compound, symmetry, case, functional, result
C16H10ZnN4O2, P-1, at 3 GPa, HSE06+D3(BJ), calculated lowest direct bandgap 3.241 eV; directionally averaged hole effective mass (harmonic mean) 1.675 m_e
Sn2Cd6S7Se, P3m1, -, r²SCAN, calculated lowest direct bandgap 1.214 eV